{"compound": "Al2HfN6Ti7", "space_group": "P3m1", "method": "hybrid DFT (HSE06)", "theoretical HOMO-LUMO gap [eV]": 0.000}